Mn$_4$Fe$_2$Ga$_3$ (space group I4/mmm, no. 139) / r²SCAN / net spin moment: 0.00 μB/atom
FeNi$_7$ (space group Fm$\bar{3}$m, no. 225) / r²SCAN / net spin moment: 1.00 μB/atom
Hf$_4$CO (space group P2$_1$/c, no. 14) / r²SCAN / net spin moment: 0.00 μB/atom
ordered Ba$_{0.5}$Sr$_{0.5}$O (space group R$\bar{3}$m, no. 166) / r²SCAN / net spin moment: 0.00 μB/atom
ErCr$_4$Al$_8$ (space group I4/mmm, no. 139) / r²SCAN (remark: 4f moments left out) / net spin moment: 0.00 μB/atom
HfTiC2 (space group R-3m) / r²SCAN / net spin moment: 0.00 μB/atom
MgIn$_2$Se$_2$S$_2$ (space group R$\bar{3}$m, no. 166) / r²SCAN+rVV10 / net spin moment: 0.00 μB/atom
BiPd$_3$O$_6$ (space group Cmmm, no. 65) / r²SCAN / net spin moment: 0.00 μB/atom
strontium dioxide (space group Immm, no. 71) / r²SCANh / net spin moment: 0.00 μB/atom
ThFeAl$_4$ (space group Cmcm, no. 63) / r²SCAN / net spin moment: 0.00 μB/atom
Fe$_3$Co$_4$Ge (space group P4/mmm, no. 123) / r²SCAN / net spin moment: 1.97 μB/atom
Ag2HgSiTe3Se (space group Cm) / r²SCAN+rVV10 / net spin moment: 0.00 μB/atom
wurtsalt ZnZrN$_2$ / r²SCAN+rVV10 / net spin moment: 0.00 μB/atom
Zr$_2$Se$_3$ (space group C2/m, no. 12) / r²SCAN / net spin moment: 0.00 μB/atom
δ′-dititanium nitride (space group I4$_1$/amd, no. 141) / r²SCAN / net spin moment: 0.00 μB/atom
CsLi$_2$Sb (space group Fm$\bar{3}$m, no. 225) / r²SCAN+rVV10 / net spin moment: 0.00 μB/atom